- an extra Ag atom in amorphous Ru80P20, relaxed from the largest voids, mean over sites: r²SCAN (remark: not checked against measurements; a learned potential made the glass) solution energy with respect to elemental bulk Ag 1.82 eV, saddle-point solution energy of the lowest-barrier hop vs. bulk Ag 3.55 eV
- Σ9 (114)[1-10] symmetric tilt grain boundary in bcc Mo, pulled along its normal at 0 K with the lateral lattice held, 36-site bicrystal 4.5 Å across at its narrowest with boundaries 14 Å apart, 520 eV cutoff, strain counted from the clean bicrystal's length: r²SCAN distance between the Mo-Mo neighbours that the load stretches most (at 0% strain) 3.12 Å, radius of the largest empty sphere between nuclei at 0% strain 2.1 Å
- a-InGaZnO<sub>4</sub> (low density, 5.53 g/cc), In atom (neighbours O at 2.07, 2.08, 2.09, 2.23, 2.27 and 2.49 Å; nearest metal Zn at 3.05 Å; 4.7 Å from the defect) at an O vacancy (charge +1; the missing O was bonded to 1 In, 1 Ga and 2 Zn; nearest metals Ga at 1.8 Å, Zn at 2.0 Å, In at 2.3 Å, Zn at 2.6 Å and Ga at 3.5 Å): r²SCAN (remark: a learned potential made the glass; this form is never the stable one in HSE06) integrated s spin density within the atom's PAW sphere 0.003 electrons, p-projected spin density integrated over the atomic PAW sphere 0.002 electrons, d contribution to the atomic spin moment inside the PAW sphere 0.001 electrons
- acetic acid adsorbed on α-cristobalite SiO2(101) with 2.4 OSiMe3 and 2.4 OH per nm², coverage 0.61 per nm², reacted: C3H7O2 (with CH3 from the surface, on Si): RPBE-D3//r2SCAN+rVV10 (remark: not checked against measurements; one of several forms of this termination; other products may be lower) reactive adsorption energy relative to the gas-phase molecule (negative = exothermic) -0.77 eV
- clean C54 TiSi<sub>2</sub>(001) surface, Mg atom (bonded to 7 C, and to 2 Si and Ti of the surface) of intact adsorbed MgCp2, coverage 0.64 per nm²: r2SCAN+rVV10 (remark: the thin slab distorts; the surface is metastable, as it has a lower form; partly dissociated, with a bond stretched by over 18%) shortest Mg–C bond 2.37 Å, longest Mg-C bond distance 2.54 Å, shortest Mg–Si bond length to the surface 2.87 Å, length of the longest bond from magnesium to surface silicon 2.90 Å, interatomic distance of the Mg-Ti bond (adsorbate to substrate) 3.24 Å, height relative to the topmost heavy atom of the surface before adsorption 2.6 Å
- the reactant complex of the gas-phase insertion Ta(CH3)3Cl2 + SiH2 → Ta(SiH2Cl)(CH3)3Cl, singlet: r2SCAN-D4//ωB97X-D3(BJ) (remark: not checked against measurements) ΔH(298 K) relative to separated reactants -80.4 kJ/mol
- a shorted capacitor of monoclinic (P21/c) Hf0.5Zr0.5O2 (001) between W(110) electrodes, 8 cation planes thick, ordered alloy, clamped to the polar phase's lattice, twofold axis a along the polar phase's long axis, bcc W strained to fit the film, abrupt single-domain model, at the wider of its two interfaces: r2SCAN+rVV10 (remark: not checked against measurements; the film reconstructed here) number of contacts per unit area between film O and electrode W atoms 12.6 per nm², shortest distance from a film oxygen atom to an electrode tungsten atom 2.02 Å, mean contact distance between the film's oxygen and the electrode's tungsten atoms 2.20 Å, number of contacts per unit area between film Hf and electrode W atoms 13.9 per nm², shortest distance from a film hafnium atom to an electrode tungsten atom 2.81 Å, mean contact distance between the film's hafnium and the electrode's tungsten atoms 3.34 Å
- C substituting for Si at the Σ5 (310)[001] symmetric tilt grain boundary in fluorite CoSi2, substituting on the most open Si site, one solute atom per 0.89 nm²: r²SCAN (remark: not checked against measurements) impurity segregation energy with respect to a substitutional lattice site in bulk CoSi<sub>2</sub> (negative if bound) -1.64 eV
- diamond cubic Si [Fd-3m], interstitial Ti, charge +2, spin 1, about C3v symmetry, nucleus: Ti with 10 Si at 2.48 to 2.81 Å, part of the defect and with the most spin: DD-PBE0 on HSE06 geometries (remark: transition-metal guests' couplings missed their lab check; much of the isotropic part may be the PAW potential's error; the orbital term is left out, and may be large) isotropic part of the ⁴⁷Ti hyperfine tensor 13.0 MHz
- electron-attachment-induced NiPr<sub>2</sub> loss from gas-phase SiH<sub>2</sub>(NiPr<sub>2</sub>) giving SiH<sub>2</sub>⁻: ωB97M-V//ωB97X-D3(BJ) (remark: not checked against measurements) thermodynamic threshold (T = 0 K) 1.83 eV
- [Fe(C<sub>4</sub>H<sub>5</sub>NO<sub>4</sub>)(H<sub>2</sub>O)<sub>3</sub>]+ in water, octahedral, sextet, ligand bound by 1 amine N and 2 carboxyl O; ligand, in any protonation state: iminodiacetate: ωB97M-V/SMD//B3LYP-D4 with no outer waters IAO charge on Fe 1.92 e, intrinsic atomic orbital charge on the iminodiacetate ligand -1.29 e, average intrinsic atomic orbital (IAO) charge per coordinated water molecule 0.13 e, IAO charge on the most positive H 0.451 e, net spin population (α − β) on Fe 4.32
- the gas-phase insertion RhCl3 + SiH2 → Rh(SiH2Cl)Cl2: ωB97X-D3(BJ) q<sub>Hirshfeld</sub>(Rh) in the product 0.38 e, q<sub>Hirshfeld</sub>(Si) in the product 0.24 e
- clean (110) surface of tungsten, reaction Hf(OtBu)4 → Hf(OtBu)3* + OtBu* (Hf(OtBu)4 = tetrakis(tert-butoxo)hafnium) at a full inhibitor layer of butanal (bound by butanal → C4H7O* + ½ H2; 4.0 per nm²), less one molecule per cell,, 1.48 nm² cell, gas at 10 Pa: transition-state theory on r2SCAN+rVV10 (remark: not checked against measurements; from a constrained structure, not a true saddle; with estimated vibrations) log10 of the first-order pre-exponential factor for reaction of the adsorbed species in s⁻¹ at 250 °C 9.8, log10[k(250 °C)/s⁻¹] for the adsorbed precursor state reacting -15.7
- (0001)-oriented fluorinated wurtzite ZnO with 5.6 × 10¹⁴ bridging F/cm², after replacement of 1.8 × 10¹⁴ O/cm² with 2 F per O atom, 1.08 nm² cell: HSE06//r2SCAN+rVV10 (remark: a rebuilt layer, which a real surface needn't reach; the polar slab has an unscreened field) highest occupied energy level in the top half of the slab with respect to vacuum -8.04 eV, LUMO energy of the top half of the slab with respect to the vacuum level -5.07 eV
- amorphous indium zinc oxide with an atomic In:Zn ratio of 1:3, Zn atom (bonded to 5 O; 3.05 Å from the defect) at interstitial H (charge +1; as a hydroxyl; nearest metals Zn at 2.2 Å, Zn at 2.3 Å, In at 2.7 Å, In at 2.8 Å and Zn at 2.9 Å): r²SCAN (remark: not checked against measurements; a learned potential made the glass; without the cell's charged background, about 0.2 eV higher per unit of positive charge; with the core hole its sign may differ) ΔE<sub>B</sub>(Zn 1s, initial state) with respect to the pristine-film Zn average 0.09 eV, initial-state chemical shift of the Zn 1s XPS binding energy from the same atom's defect-free value 0.08 eV
- W((CH<sub>3</sub>)<sub>3</sub>CN)2(N(CH<sub>3</sub>)<sub>2</sub>)2/SiH<sub>2</sub>Cl<sub>2</sub> thermal ALD process for WSi<sub>2</sub> on the Si-terminated (112) surface of tetragonal WSi<sub>2</sub>, doses: 10 Pa for 2 s then 100 Pa for 10 s, with 5 s purges: a mean-field microkinetic model on rev-vdW-DF2 (worse than guessing on published processes) (remark: this model missed its lab check; growth from the precursor alone may be false; the model has no sink for the precursor's carbon, so any that stays limits growth; saturation is unsure, as dense layers rebuild the surface; no growth of WSi2, with solid Si3N4 favoured; that may be false, as this functional puts deposition too far uphill; not yet steady) net Si growth per cycle at 300 °C 0.015 atoms/nm², net W growth per cycle at 300 °C 0.00 atoms/nm²